With PBE0-D3(BJ)/SMD//B3LYP-D4 with no outer waters, we obtain for the aqueous conversion of [VOF(OH)(H2O)3] (distorted octahedral, doublet) to [VOF(OH)(H2O)2] (trigonal bipyramidal, doublet) (water gained or lost referenced to the liquid) (remark: not checked against measurements) a standard Gibbs energy change at 25 °C of -22.1 kJ/mol.
With r2SCAN-D4/SMD//B3LYP-D4 with no outer waters, we obtain for the aqueous conversion of [Ba(C3H2O4)(H2O)8] (tricapped trigonal prismatic, singlet, ligand bound by 1 carboxyl O) to [Ba(C3H2O4)(H2O)6] (dodecahedral, singlet, ligand bound by 2 carboxyl O) (balanced by liquid water; ligand, in any protonation state: malonate) (remark: not checked against measurements) a standard Gibbs energy change at 25 °C of -14.5 kJ/mol.
With PBE0-D3(BJ)/SMD//B3LYP-D4 with no outer waters, we obtain for the aqueous conversion of [Zn(C2H6O7P2)(H2O)4] (octahedral, singlet, ligand bound by 2 phosphoryl O, protonated at alcohol O and phosphoryl O ×2) to [Zn(C2H6O7P2)(H2O)4] (trigonal bipyramidal, singlet, ligand bound by 1 phosphoryl O, protonated at alcohol O and phosphoryl O ×2) (ligand, in any protonation state: 1-hydroxyethane-1,1-diphosphonate) (remark: not checked against measurements) a standard Gibbs energy change at 25 °C of 12.8 kJ/mol.
With r2SCAN-D4/SMD//B3LYP-D4 with no outer waters, we obtain for the aqueous conversion of [WO2(C6H5O)(OH)2]⁻ (trigonal bipyramidal, singlet, ligand bound by 1 phenolic O) to [WO3(C6H5O)]⁻ (tetrahedral, singlet, ligand bound by 1 phenolic O) (balanced by liquid water; ligand, in any protonation state: phenolate) (remark: not checked against measurements) a standard Gibbs energy change at 25 °C of -0.6 kJ/mol.
Calculations on the aqueous conversion of [Zr(C6H5O3)(OH)3(H2O)] (distorted octahedral, singlet, ligand bound by 1 carbonyl O and 1 phenolic O) to [Zr(C6H5O3)(OH)3] (trigonal bipyramidal, singlet, ligand bound by 1 carbonyl O and 1 phenolic O) (balanced by liquid water; ligand, in any protonation state: maltolate) with LC-ωPBE-D3(BJ)/SMD//B3LYP-D4 with no outer waters (remark: not checked against measurements) yield a standard Gibbs energy change at 25 °C of 9.7 kJ/mol.
With r2SCAN-D4/SMD//B3LYP-D4 with no outer waters, we obtain for the aqueous conversion of [Hf(C7H3NO4)(OH)2(H2O)2] (pentagonal bipyramidal, singlet, ligand bound by 2 carboxyl O and 1 ring N) to [Hf(C7H3NO4)(OH)2(H2O)] (octahedral, singlet, ligand bound by 2 carboxyl O and 1 ring N) (balanced by liquid water; ligand, in any protonation state: dipicolinate) (remark: not checked against measurements) a standard Gibbs energy change at 25 °C of 21.6 kJ/mol.
Calculations on the aqueous conversion of [FeCl2(OH)(H2O)2]⁻ (trigonal bipyramidal, quintet) to [FeCl2(OH)]⁻ (trigonal planar, quintet) (water gained or lost referenced to the liquid) with r2SCAN-D4/SMD//B3LYP-D4 with no outer waters (remark: not checked against measurements) yield a standard Gibbs energy change at 25 °C of -4.3 kJ/mol.
With r2SCAN-D4/SMD//B3LYP-D4 with no outer waters, we obtain for the aqueous conversion of [Hf(C3H6NO3)(OH)3(H2O)] (distorted octahedral, singlet, ligand bound by 1 alcohol O and 1 carboxyl O, protonated at amine N) to [Hf(C3H7NO3)(OH)4(H2O)] (octahedral, singlet, ligand bound by 1 carboxyl O, protonated at alcohol O and amine N) (balanced by liquid water; ligand, in any protonation state: L-serinate) (remark: not checked against measurements) a standard Gibbs energy change at 25 °C of 8.4 kJ/mol.
Calculations on the aqueous conversion of [NbO(C2H3O2)(OH)2(H2O)2] (octahedral, singlet, ligand bound by 1 carboxyl O) to [NbO(C2H3O2)(OH)2(H2O)] (octahedral, singlet, ligand bound by 2 carboxyl O) (balanced by liquid water; ligand, in any protonation state: acetate) with ωB97M-V/SMD//B3LYP-D4 with 12 explicit outer waters and a learned potential's vibrations (remark: not checked against measurements; unsure by about 10 kJ/mol) yield a standard Gibbs energy change at 25 °C of 15.0 kJ/mol.
With ωB97M-V/SMD//B3LYP-D4 with no outer waters, we obtain for the aqueous conversion of [Ag(C3H2O4)2]³⁻ (linear, singlet, ligand bound by 2 carboxyl O) to [Ag(C3H2O4)2]³⁻ (T-shaped, singlet, ligand bound by 3 carboxyl O) (ligand, in any protonation state: malonate) (remark: not checked against measurements) a standard Gibbs energy change at 25 °C of 0.0 kJ/mol.
With PBE0-D3(BJ)/SMD//B3LYP-D4 with no outer waters, we obtain for the aqueous conversion of [Pt(C2H6NO)(H2O)2]⁺ (square planar, singlet, ligand bound by 1 alcohol O and 1 amine N) to [Pt(C2H7NO)(OH)(H2O)]⁺ (square planar, singlet, ligand bound by 1 alcohol OH and 1 amine N, protonated at coordinated alcohol O) (balanced by liquid water; ligand, in any protonation state: ethanolamine) (remark: not checked against measurements) a standard Gibbs energy change at 25 °C of 3.9 kJ/mol.
Calculations on the aqueous conversion of [Ru(NH3)2(H2O)4]⁴⁺ (octahedral, triplet) to [Ru(NH3)2(H2O)5]⁴⁺ (capped trigonal prismatic, singlet) (water gained or lost referenced to the liquid) with PBE0-D3(BJ)/SMD//B3LYP-D4 with no outer waters (remark: not checked against measurements) yield a standard Gibbs energy change at 25 °C of 55.4 kJ/mol.
Calculations on the aqueous conversion of [Ce(C2H6O7P2)(H2O)7]²⁺ (tricapped trigonal prismatic, singlet, ligand bound by 2 phosphoryl O, protonated at alcohol O and phosphoryl O ×2) to [Ce(C2H6O7P2)(H2O)6]²⁺ (square antiprismatic, singlet, ligand bound by 2 phosphoryl O, protonated at alcohol O and phosphoryl O ×2) (balanced by liquid water; ligand, in any protonation state: 1-hydroxyethane-1,1-diphosphonate) with r2SCAN-D4/SMD//B3LYP-D4 with no outer waters (remark: not checked against measurements) yield a standard Gibbs energy change at 25 °C of -10.6 kJ/mol.
Calculations on the aqueous conversion of [Sc(C2HO4)(H2O)5]²⁺ (distorted pentagonal bipyramidal, singlet, ligand bound by 2 carboxyl O, protonated at carboxyl O) to [Sc(C2HO4)(H2O)6]²⁺ (square antiprismatic, singlet, ligand bound by 2 carboxyl O, protonated at carboxyl O) (balanced by liquid water; ligand, in any protonation state: oxalate) with LC-ωPBE-D3(BJ)/SMD//B3LYP-D4 with no outer waters (remark: not checked against measurements) yield a standard Gibbs energy change at 25 °C of 16.4 kJ/mol.
With r2SCAN-D4/SMD//B3LYP-D4 with no outer waters, we obtain for the aqueous conversion of [Hf(C6H5O)(OH)3(H2O)2] (distorted octahedral, singlet, ligand bound by 1 phenolic O) to [Hf(C6H5O)(OH)3(H2O)] (trigonal bipyramidal, singlet, ligand bound by 1 phenolic O) (balanced by liquid water; ligand, in any protonation state: phenolate) (remark: not checked against measurements) a standard Gibbs energy change at 25 °C of 21.2 kJ/mol.
With ωB97M-V/SMD//B3LYP-D4 with 12 explicit outer waters and a learned potential's vibrations, we obtain for the aqueous conversion of [Ru(C2HO4)(H2O)5]⁺ (octahedral, singlet, ligand bound by 1 carboxyl O, protonated at carboxyl O) to [Ru(C2HO4)(H2O)4]⁺ (octahedral, singlet, ligand bound by 2 carboxyl O, protonated at carboxyl O) (balanced by liquid water; ligand, in any protonation state: oxalate) (remark: not checked against measurements; unsure by about 10 kJ/mol) a standard Gibbs energy change at 25 °C of 13.0 kJ/mol.